DFT results

PBEsol gives rhombohedral Bi4Se3Te in R-3m (biaxial ε_∥ = +1%, (0001) plane) a N(E) within ~0.2 eV of E_F of 0.531 states/eV per atom, a strain energy per atom of 1.529 meV/atom and a ⟨σ_∥⟩ (tension positive) of 0.855 GPa.